Computed values

Within PBE+D3(BJ), a 2D form of rhombohedral NbSSe (R3m, No. 160) (1-layer slab) (remark: doubtful) is found to have a WF of 5.60 eV.